[GGA-PBEsol] intermetallic Ti2Cu [P21/m]: density of states within about 0.2 eV of the Fermi level = 1.097 states/eV per atom, shear modulus (Hill average) = 35.96 GPa, Young's modulus (Hill average) = 98.87 GPa, Poisson's ratio (Hill average) = 0.375, longitudinal speed of sound in a polycrystal = 5.463 km/s, transverse speed of sound in a polycrystal = 2.445 km/s
[GGA-PBEsol] NbNi2 [Immm]: density of states within about 0.2 eV of the Fermi level = 0.728 states/eV per atom, mean Fermi velocity = 3.863 10⁵ m/s, shear modulus (Hill average) = 67.51 GPa, Young's modulus (Hill average) = 183.6 GPa, Poisson's ratio (Hill average) = 0.360, longitudinal speed of sound in a polycrystal = 5.787 km/s
[GGA-PBEsol] intermetallic InNiSn [F-43m]: density of states within about 0.2 eV of the Fermi level = 0.370 states/eV per atom, mean Fermi velocity = 9.287 10⁵ m/s, shear modulus (Hill average) = 43.51 GPa, Young's modulus (Hill average) = 113.0 GPa, elastic constant C11 = 158.5 GPa, elastic constant C12 = 61.10 GPa
[GGA-PBEsol] NbIrTiAl [F-43m] (remark: not the ground state): density of states within about 0.2 eV of the Fermi level = 1.055 states/eV per atom, mean Fermi velocity = 2.524 10⁵ m/s, spin polarisation near the Fermi level = -0.74 %, largest spin moment on one atom = 1.202 μB
[DFT-LDA] Ni4GeSi [P4mm]: density of states within about 0.2 eV of the Fermi level = 0.243 states/eV per atom
[PBEsol+SOC] EuZn3In [I4mm]: density of states within about 0.2 eV of the Fermi level = 1.308 states/eV per atom, largest spin moment on one atom = 6.478 μB, largest orbital moment on one atom, in size = 0.450 μB
[HISS] intermetallic PdInNiSn2 [P3m1], constrained to the PdAuNiSn2 lattice: density of states within about 0.2 eV of the Fermi level = 0.305 states/eV per atom
[optB88-vdW] intermetallic Rh2CdIn [P4/mmm]: density of states within about 0.2 eV of the Fermi level = 0.378 states/eV per atom, mean Fermi velocity = 5.414 10⁵ m/s
[r²SCAN] GeIrF6 [R-3]: density of states within about 0.2 eV of the Fermi level = 0.311 states/eV per atom
[TPSS] intermetallic NbTa2W3 [Amm2]: density of states within about 0.2 eV of the Fermi level = 0.713 states/eV per atom
[HSE] intermetallic VPd [Pmma], +0.75% axial strain in the [100] direction: density of states within about 0.2 eV of the Fermi level = 0.918 states/eV per atom, mean Fermi velocity = 3.697 10⁵ m/s, energy relative to the unstrained cell = 0.710 meV/atom, uniaxial stress, positive in tension = 1.440 GPa
[DFT-LDA] Cu2GeS3 [Imm2], -1.2% axial strain in the [001] direction: density of states within about 0.2 eV of the Fermi level = 0.095 states/eV per atom, energy relative to the unstrained cell = 0.500 meV/atom, uniaxial stress, positive in tension = -0.736 GPa
[optB86b-vdW] ordered Sn0.25Ge0.75 [R3m]: density of states within about 0.2 eV of the Fermi level = 0.078 states/eV per atom
[HSE12] Sn5GeSi3C [Cm]: density of states within about 0.2 eV of the Fermi level = 0.012 states/eV per atom
[optB88-vdW] CuO (copper oxide) [P42/mmc]: density of states within about 0.2 eV of the Fermi level = 0.567 states/eV per atom, mean Fermi velocity = 2.888 10⁵ m/s
[MS-B86bl] MnNiIrSn [Pmmm]: density of states within about 0.2 eV of the Fermi level = 0.394 states/eV per atom, mean Fermi velocity = 4.952 10⁵ m/s, spin polarisation near the Fermi level = -13.73 %, largest spin moment on one atom = 3.746 μB
[BEEF-vdW] FeCuN [P4/nmm], at 4 GPa: density of states within about 0.2 eV of the Fermi level = 0.795 states/eV per atom, spin polarisation near the Fermi level = -49.48 %, largest spin moment on one atom = 1.934 μB
[GGA-PBEsol] TaSi2 (tantalum silicide) [Fddd], [100], [001] shear strain component = +4.5%: density of states within about 0.2 eV of the Fermi level = 0.316 states/eV per atom, energy relative to the unstrained cell = 12.49 meV/atom, shear stress = 6.139 GPa
[optB86b-vdW] Al3B2P3Sb2 [R3m]: density of states within about 0.2 eV of the Fermi level = 0.128 states/eV per atom
[r2SCAN+D3(BJ)] Sc5Rh [C2/m]: density of states within about 0.2 eV of the Fermi level = 1.165 states/eV per atom
[WC] B20 NiSi [P213] (remark: doubtful: the average over energy may be far from the value at the Fermi level itself, and can even change the other way): density of states within about 0.2 eV of the Fermi level = 0.334 states/eV per atom
[optB88-vdW] intermetallic Y2PdAg [P4/mmm], -2% biaxial strain parallel to (110) (remark: doubtful): density of states within about 0.2 eV of the Fermi level = 0.800 states/eV per atom, mean Fermi velocity = 4.582 10⁵ m/s
[r2SCAN+D3(BJ)-ATM] Mg2Cu3Si (magnesium copper silicide) [R-3m]: density of states within about 0.2 eV of the Fermi level = 0.226 states/eV per atom
[rMS-RPBEl] intermetallic ZnPt2In [Pmm2], +1% biaxial strain parallel to (010), zero out-of-plane strain: density of states within about 0.2 eV of the Fermi level = 0.271 states/eV per atom, mean Fermi velocity = 10.41 10⁵ m/s, energy relative to the unstrained cell = 3.852 meV/atom, mean in-plane stress, positive in tension = 3.603 GPa
[DFT-LDA] TiCuGe (titanium copper germanide) [P-62m]: density of states within about 0.2 eV of the Fermi level = 0.848 states/eV per atom
[WC] WTaC2 (tungsten tantalum carbide) [Pmm2]: density of states within about 0.2 eV of the Fermi level = 0.624 states/eV per atom, mean Fermi velocity = 3.658 10⁵ m/s
[r2SCAN+rVV10] HfAlS (hafnium aluminum sulfide) [P4/nmm]: density of states within about 0.2 eV of the Fermi level = 0.291 states/eV per atom
[rev-vdW-DF2] AuGa [P21/m], on the lattice of AuSn: density of states within about 0.2 eV of the Fermi level = 0.343 states/eV per atom, mean Fermi velocity = 9.082 10⁵ m/s
[MS2] Ga2Al2N3P [P3m1], at 5 GPa: density of states within about 0.2 eV of the Fermi level = 0.053 states/eV per atom
[r²SCAN] Y3C [R-3m]: density of states within about 0.2 eV of the Fermi level = 1.099 states/eV per atom, mean Fermi velocity = 1.785 10⁵ m/s, Drude plasma energy (mean over directions) = 2.375 eV, Drude plasma energy (in the basal plane) = 2.353 eV, Drude plasma energy (along c) = 2.418 eV, resistivity times mean free path, ρλ (mean over directions) = 21.82 10⁻¹⁶ Ω m²
[GGA-PBEsol] intermetallic CaMg2Cd2 [I4/mmm], constrained to the CaMg2Zn2 lattice: density of states within about 0.2 eV of the Fermi level = 0.513 states/eV per atom
[r²SCAN] Ti2AlN (titanium aluminum nitride) [P63/mmc], -0.5% biaxial strain parallel to (0001): density of states within about 0.2 eV of the Fermi level = 0.451 states/eV per atom, energy relative to the unstrained cell = 0.747 meV/atom, mean in-plane stress, positive in tension = -1.815 GPa